Computed values

ωB97M-V/C-PCM//B3LYP-D4 predicts that the aqueous reaction SiF3(Si(GeH3)2(SiH3)) + H2O2 → SiF3(OSi(GeH3)2(SiH3)) + H2O (undissociated molecules at 1 mol/L in pure water, no explicit solvent) (remark: checked against only a few measurements) has a Gibbs energy of reaction at 25 °C of -503.7 kJ/mol.

PBEsol ΔSCF on r²SCAN+rVV10 geometries predicts that a B atom (in BCl2; bonded to 2 Cl, and to O of the surface) of reacted BCl3 (split into BCl2 (on O) and Cl (on Zn)) on fluorinated wurtzite ZnO(10-10) with 11.9 F per nm² (coverage 0.75 per nm²) (remark: its lab check passed, but had no case like this; the surface is metastable, as it has a lower form; other products may be lower) has a core-level B 1s binding energy (from the vacuum level of the adsorbate-free surface, calibrated to one measured line) of 199.33 eV.